1. Ta2Co on AlN(0001): r²SCAN specific interface energy γ_i 2.86 J/m2
2. Sb(0001) bonded to B2O3(01−11): r²SCAN+rVV10 with HSE06 band edges Schottky barrier height for electrons 3.31 eV
3. ScSi on Si(001), with segregated Ag: r²SCAN specific interface energy γ_i 1.08 J/m2
4. CuI(110) (F-43m)/AlSb(110) (F-43m) heterojunction: r²SCAN+rVV10 with HSE06 band edges (remark: not checked against measurements) valence-band offset (CuI minus AlSb) -0.58 eV, conduction-band offset (CuI minus AlSb) 0.42 eV
5. PdCoO2(01-12) (R-3m) on a BaGeO3(001) (P2_12_12_1) substrate: r²SCAN+rVV10 with HSE06 band edges (remark: this method failed a lab check: a barrier's change between two metals on one substrate) Schottky barrier height for electrons 2.01 eV, Schottky barrier height for holes 3.50 eV
6. MoNi3 on β-Ga2O3(100): r²SCAN with HSE06 band edges (remark: this method failed its lab check) Schottky barrier height for electrons 0.50 eV, Schottky barrier height for holes 3.69 eV
7. As2Te3(001) (C2/m)/LaSeF(0001) (P6_3/mmc) heterojunction: r²SCAN+rVV10 with HSE06 band edges valence-band offset (As2Te3 minus LaSeF) -0.05 eV, conduction-band offset (As2Te3 minus LaSeF) -1.83 eV
8. Cu2MgSiS4(010) (Pmn2_1)/InBr(010) (Cmcm) stack: r²SCAN+rVV10 interface separation energy 0.32 J/m2, minimum distance across the interface d_min 2.72 angstrom, interface dipole 0.31 eV